First-principles data

Within M06-SX, Fr2NiH4 (space group I4/mmm) is found to have a cell volume per atom of 24.3 A^3/atom.

Within PBEsol+D3(BJ), PbGaKS4 (space group I-4) is found to have a C33 of 23.49 GPa, a C44 of 7.24 GPa, a ν_H of 0.298, an isotropic aggregate V_P of 2.837 km s⁻¹, a transverse acoustic velocity v_T in polycrystalline form of 1.523 km s⁻¹ and a Debye characteristic temperature from elastic data of 169.0 K.

V2Se3Te (space group R3m) (fixed Mo2Se3Te cell) was studied in optB88-vdW, where its mean density of states in a window of roughly ±0.2 eV centred on E_F equals 0.387 states/eV per atom, its spin polarization near the Fermi level equals -58.54 % and its maximum atom-resolved spin moment equals 0.973 μB.

Within DFT (LDA), YSi3 (space group Pm-3m) is found to have a calculated band gap of 0.00 eV.

Within DFT (r2SCAN), Mg2Sc2Li (space group I4/mmm) is found to have a cell volume per atom of 22.3 A^3/atom.

Within DD-RSH-CAM, Al2CuS3I (space group Cm) is found to have a calculated direct band gap of 3.531 eV.

post-aragonite SrCO3 (space group Pmmn) was studied in DFT-PBEsol (remark: doubtful), where its hole effective mass m_h* harmonically averaged over directions equals 1.612 m_0.

Mo5Al (space group Cmmm) (+0.75% isotropic strain within the (010) plane) was studied in EAM (force field), where its cell volume per atom equals 16.1 A^3/atom.